r2SCAN gives Mn<sub>3</sub>Nb<sub>2</sub>Ti (P4/mmm, #123) (-1% uniaxial deformation along [100]) a total magnetic moment per atom of 0.07 μ_B/atom.